When a Lu–Cu defect pair (Lu$_{\mathrm{Hf}}$–Cu$_{\mathrm{i}}$) in monoclinic HfO$_{2}$ (charge -1, spin 1/2, about C1 symmetry, nucleus: Lu with 7 O at 2.20 to 2.31 Å and 1 Cu at 2.64 Å, part of the defect, 2.64 Å from the atom with the most spin) is calculated with HSE06 (remark: this charge is never the stable one; the isotropic part lacks core polarization), the ¹⁷⁵Lu hyperfine tensor principal value of least absolute size is -1.75 MHz, the principal ¹⁷⁵Lu hyperfine value (middle in size) is -2.01 MHz and the principal ¹⁷⁵Lu hyperfine value (largest in size) is -2.76 MHz.